First-principles data

DFT (r2SCAN) predicts that an O atom (bonded to 1 In and 2 Zn at 1.93 to 2.17 Å) in amorphous InGaZnO4 (cooled at 270 K/ps) (defect-free, quenched sample 4) (remark: such values missed their lab check; a learned potential made the glass) has a quadrupole coupling C_Q of ¹⁷O of -3.27 MHz and a field-gradient asymmetry η of 0.79.